Simulation summary

rutile O2Sn, substitutional C impurity at the O site (C_O), charge -1, spin 1/2, about C2v symmetry, nucleus: O with 3 Sn at 2.03 to 2.10 Å, 3.0 Å from the atom with the most spin, mean of 4 alike
functional: r²SCAN on HSE06 geometries
remark: in a test radical the isotropic part was over 25% off the all-electron value
isotropic hyperfine parameter a for ¹⁷O: -9.68 MHz
A_dip(¹⁷O) (A∥ = A_iso + 2A_dip): -2.61 MHz

beta-Ga2O3 (space group C2/m), W on Ga's site, charge +2, spin 1/2, on the Ga site with 6 O at a mean 2.00 Å, about Cs symmetry, nucleus: O with 1 W at 1.91 Å and 2 Ga at 1.93 Å, 1.91 Å from the atom with the most spin
functional: r²SCAN on HSE06 geometries
remark: in a test radical the isotropic part was over 25% off the all-electron value
isotropic hyperfine parameter a for ¹⁷O: 2.41 MHz
A_dip(¹⁷O) (A∥ = A_iso + 2A_dip): 1.63 MHz

GaInO4Zn (space group P2/m, monoclinic), pair made of a substitutional W impurity at the In site and a Ga vacancy (W_In–V_Ga), Ga and Zn ordered in rows, charge +1, spin 1/2, on the In site with 6 O at a mean 2.19 Å, about C1 symmetry, nucleus: O with 2 Zn at 1.96 to 1.97 Å and 1 Ga at 2.15 Å, with the most spin
functional: HSE06
remark: not fully relaxed
isotropic hyperfine parameter a for ¹⁷O: -49.3 MHz
A_dip(¹⁷O) (A∥ = A_iso + 2A_dip): -129 MHz
¹⁷O quadrupole coupling constant: -14.5 MHz
nuclear quadrupole coupling asymmetry η: 0.10
net spin within the atom's Voronoi cell: 0.884 electrons
integrated s spin density inside the atomic PAW sphere: 0.013 electrons

sinoite (N2OSi2), N vacancy (V_N), charge +2, spin 1/2, about C1 symmetry, nucleus: O with 2 Si at 1.59 to 1.65 Å, 1.59 Å from the atom with the most spin
functional: PBEsol on HSE06 geometries
remark: this charge is never the stable one
isotropic hyperfine parameter a for ¹⁷O: -25.2 MHz
A_dip(¹⁷O) (A∥ = A_iso + 2A_dip): -7.33 MHz
¹⁷O quadrupole coupling constant: -5.26 MHz
net spin within the atom's Voronoi cell: 0.048 electrons